Simulation summary

- CaBiO(PO₄) (P1̄), (100) slab, BiO₂-terminated, with O beneath: DFT-r2SCAN calculated E_g(surface) 4.12 eV
- TiFePt₂ (I4/mmm), (101) slab, Ti-terminated, with Pt beneath: DFT-r2SCAN work function φ 3.52 eV
- Sc2TiO5 (Cmc21), (110) surface, ending in 2 O over O, from the bulk band edges: DFT-r2SCAN CBM depth below vacuum 2.98 eV
- Bi₃(TeO₆)(BO₃) (P6₃), Nd_Bi center, in the growth that favours it most: r2SCAN with HSE06 band edges (remark: further charges may be stable) energy of formation for net charge 0 with the electron chemical potential at the VBM 0.13 eV
- SrCuTeF (P4/nmm), V_F center: r2SCAN with HSE06 band edges number of singly occupied orbitals in the +1 charge state 0.00, number of singly occupied orbitals in the 0 charge state 1, number of singly occupied orbitals in the -1 charge state 0.00
- Ba8V7O22 (C2/m), (001) surface, ending in Ba over O: r2SCAN+U (remark: The ionisation energy lies outside the usual range, so it may be wrong) isotropic surface stress f (tensile positive) 0.5 N/m
- 4H-carborundum, migration of the Ru interstitial, q=+2: DFT-HSE06 (remark: this method missed its lab check) activation energy for migration in the (0 0 1) plane 3.45 eV
- antiperovskite Fe₃SnC (Pm3̄m), (100) slab, FeSn-terminated, with Fe₂C beneath: DFT-r2SCAN work function φ 4.27 eV